{"formula": "AgCu2PS4", "sg": "I-42m", "xc": "DFT-r2SCAN", "highest infrared-active longitudinal optical mode frequency [cm⁻¹]": 506}
{"formula": "TeO3", "sg": "Pnma", "case": "at 600 K", "xc": "DFT-r2SCAN", "intragrain lattice thermal conductivity along a for a grain size of 100 nm [W/(m·K)]": 14, "lattice contribution to the thermal conductivity along b within one grain of size 100 nm [W/(m·K)]": 13, "lattice thermal conductivity along the c axis within a single 100 nm grain [W/(m·K)]": 13}